gaseous SiH3(NCO), name: (isocyanato)silane by r2SCAN-D4//ωB97X-D3(BJ) (remark: not checked against measurements; the ion is at best metastable) => adiabatic electron affinity -0.26 eV, anion vertical detachment energy 1.36 eV
gaseous Hf(MeCp), name: (methylcyclopentadienyl)hafnium by ωB97M-V//ωB97X-D3(BJ) (remark: not checked against measurements; a ground state's spin is unsure; more diffuse functions might bind the anion more) => adiabatic electron affinity 0.20 eV, anion vertical detachment energy 0.20 eV
gaseous CF3CF=CHF, name: (Z)-1,2,3,3,3-pentafluoropropene by B2GP-PLYP-D3(BJ)//ωB97X-D3(BJ) (remark: the ion is twisted about the double bond; the ion is at best metastable) => adiabatic electron affinity -0.08 eV
gaseous TeHF, name: fluorohydridotellurium by PBE0-D3(BJ)//ωB97X-D3(BJ) (remark: this method's mean absolute error is over its lab check's limit) => adiabatic electron affinity 1.25 eV
gaseous CoH(chd), name: (1,3-cyclohexadiene)hydridocobalt by B2GP-PLYP-D3(BJ)//ωB97X-D3(BJ) (remark: not checked against measurements; spin-contaminated; a ground state's spin is unsure) => adiabatic electron affinity 0.66 eV
gaseous Ru(allyl)(CO), name: (allyl)(carbonyl)ruthenium by CCSD(T)//ωB97X-D3(BJ) (remark: not checked against measurements; a ground state's spin is unsure) => adiabatic electron affinity 1.27 eV, anion vertical detachment energy 1.41 eV
gaseous SnMe3(SMe), name: (methanethiolato)trimethyltin by PBE0-D3(BJ)//ωB97X-D3(BJ) (remark: not checked against measurements; the ion is at best metastable) => adiabatic electron affinity -0.09 eV, anion vertical detachment energy 1.31 eV
gaseous SiH2(NC4H8), name: dihydrido(pyrrolidino)silicon by ωB97M-V//ωB97X-D3(BJ) (remark: not checked against measurements) => adiabatic electron affinity 1.20 eV
gaseous C6F6, name: hexafluorobenzene by PBE0-D3(BJ)//ωB97X-D3(BJ) (remark: this method's mean absolute error is over its lab check's limit) => adiabatic electron affinity 0.51 eV
gaseous Cl, name: chlorine atom by ωB97M-V//ωB97X-D3(BJ) (remark: not checked against measurements) => adiabatic electron affinity 3.59 eV
gaseous AlMe2(vinyl), name: dimethyl(vinyl)aluminium by B2GP-PLYP-D3(BJ)//ωB97X-D3(BJ) (remark: not checked against measurements; the ion is at best metastable) => adiabatic electron affinity -0.02 eV, anion vertical detachment energy 0.67 eV
gaseous LaF2, name: lanthanum difluoride by PBE0-D3(BJ)//ωB97X-D3(BJ) (remark: not checked against measurements; the ion may have a lower form) => adiabatic electron affinity 0.84 eV, anion vertical detachment energy 0.97 eV
gaseous SiH3I, name: iodosilane by r2SCAN-D4//ωB97X-D3(BJ) (remark: not checked against measurements) => adiabatic electron affinity 0.53 eV, anion vertical detachment energy 2.06 eV
gaseous Si(nPr)Cl3, name: trichloro(propyl)silane by r2SCAN-D4//ωB97X-D3(BJ) (remark: this method's mean absolute error is over its lab check's limit) => adiabatic electron affinity 0.46 eV
gaseous ZrCp(NMe2)3, name: (cyclopentadienyl)tris(dimethylamido)zirconium by B2GP-PLYP-D3(BJ)//ωB97X-D3(BJ) (remark: not checked against measurements; the ion is at best metastable) => adiabatic electron affinity -0.33 eV, anion vertical detachment energy 0.24 eV
gaseous TaCl3(OtBu), name: (tert-butoxo)trichlorotantalum by ωB97M-V//ωB97X-D3(BJ) (remark: not checked against measurements; spin-contaminated) => adiabatic electron affinity 1.57 eV, anion vertical detachment energy 2.41 eV
gaseous C2Cl4, name: tetrachloroethylene by PBE0-D3(BJ)//ωB97X-D3(BJ) (remark: this method's mean absolute error is over its lab check's limit) => adiabatic electron affinity 0.63 eV
gaseous CCl3CH2 by ωB97M-V//ωB97X-D3(BJ) (remark: not checked against measurements) => adiabatic electron affinity (the anion is in loosely held pieces) 3.48 eV
gaseous CHCl2Br, name: bromodichloromethane by CCSD(T)//ωB97X-D3(BJ) (remark: not checked against measurements) => adiabatic electron affinity (the anion is in loosely held pieces) 1.28 eV, anion vertical detachment energy (the anion is in loosely held pieces) 3.82 eV
gaseous TiCp(NH2), name: amido(cyclopentadienyl)titanium by ωB97M-V//ωB97X-D3(BJ) (remark: not checked against measurements; a ground state's spin is unsure; spin-contaminated; more diffuse functions might bind the anion more; the ion is at best metastable) => adiabatic electron affinity 0.00 eV, anion vertical detachment energy 0.07 eV
gaseous LuBr, name: lutetium monobromide by B2GP-PLYP-D3(BJ)//ωB97X-D3(BJ) (remark: not checked against measurements; includes a large, rough spin-orbit shift; more diffuse functions might bind the anion more) => adiabatic electron affinity 0.28 eV, anion vertical detachment energy 0.28 eV
gaseous Hf(NEt2)2, name: bis(diethylamido)hafnium by r2SCAN-D4//ωB97X-D3(BJ) (remark: not checked against measurements; more diffuse functions might bind the anion more) => adiabatic electron affinity 0.37 eV, anion vertical detachment energy 0.33 eV
gaseous CoCp(CO), name: carbonyl(cyclopentadienyl)cobalt by PBE0-D3(BJ)//ωB97X-D3(BJ) (remark: not checked against measurements) => adiabatic electron affinity 0.81 eV, anion vertical detachment energy 1.29 eV
gaseous ZnH(SiMe3), name: hydrido(trimethylsilyl)zinc by CCSD(T)//ωB97X-D3(BJ) (remark: not checked against measurements; the ion is at best metastable) => adiabatic electron affinity -0.11 eV, anion vertical detachment energy 0.39 eV